r²SCAN run on Mn1 N2 Ni1 in R-3m, No. 166 finished: density ρ = 5.92 g/cm3, atomisation energy per atom = 4.37 eV per atom, electronic density of states at the Fermi level N(E_F) = 0.56 per eV per atom
r2SCAN+U run on Ba2La4CuPtO10 in Cmmm finished: density ρ = 7.42 g/cm3, signed distance to the hull of all other phases (positive above) = 0 meV atom⁻¹
r²SCAN run on Fe6 Pd1 in P4/nmm, No. 129 finished: density ρ = 8.48 g/cm3, signed distance to the hull of all other phases (positive above) = 13 meV atom⁻¹, atomisation energy per atom = 4.61 eV per atom, electronic density of states at the Fermi level N(E_F) = 0.69 per eV per atom
r2SCAN+rVV10 run on Ag1 As1 Co1 in Pm, No. 6 finished: density ρ = 9.17 g/cm3, signed distance to the hull of all other phases (positive above) = 60 meV atom⁻¹, atomisation energy per atom = 3.83 eV per atom, electronic density of states at the Fermi level N(E_F) = 0.34 per eV per atom
r²SCAN run on Ca1 O5 Sc2 Sr1 in P21/m, No. 11 finished: density ρ = 4.26 g/cm3, signed distance to the hull of all other phases (positive above) = 29 meV atom⁻¹, atomisation energy per atom = 6.43 eV per atom
r²SCAN run on Mg3 N4 Ta2 in Cm, No. 8 finished: density ρ = 7.87 g/cm3, signed distance to the hull of all other phases (positive above) = 47 meV atom⁻¹, electronic density of states at the Fermi level N(E_F) = 0.15 per eV per atom
r²SCAN run on As4 Ba1 Ga2 La2 in Pc, No. 7 finished: density ρ = 5.65 g/cm3, atomisation energy per atom = 4.25 eV per atom
r²SCAN run on Ir1 Lu1 O4 in P2/c, No. 13 finished: density ρ = 9.83 g/cm3, signed distance to the hull of all other phases (positive above) = 77 meV atom⁻¹, atomisation energy per atom = 5.83 eV per atom, electronic density of states at the Fermi level N(E_F) = 0.19 per eV per atom
r2SCAN+U run on Cr1 Ga2 O5 in P-1, No. 2 finished: density ρ = 5.30 g/cm3, signed distance to the hull of all other phases (positive above) = 76 meV atom⁻¹
r²SCAN run on Cr1 Ge1 Tm1 in Pnma, No. 62 finished: density ρ = 8.37 g/cm3, signed distance to the hull of all other phases (positive above) = -16 meV atom⁻¹, electronic density of states at the Fermi level N(E_F) = 0.18 per eV per atom
r²SCAN run on As5 Cr3 Hf1 Sc1 in R3m, No. 160 finished: density ρ = 6.91 g/cm3, signed distance to the hull of all other phases (positive above) = 6 meV atom⁻¹, atomisation energy per atom = 4.31 eV per atom, electronic density of states at the Fermi level N(E_F) = 0.26 per eV per atom
r2SCAN+rVV10 run on La1 P3 Y2 in P63/mmc, No. 194 finished: density ρ = 4.69 g/cm3, signed distance to the hull of all other phases (positive above) = 40 meV atom⁻¹, atomisation energy per atom = 5.75 eV per atom, electronic density of states at the Fermi level N(E_F) = 0.06 per eV per atom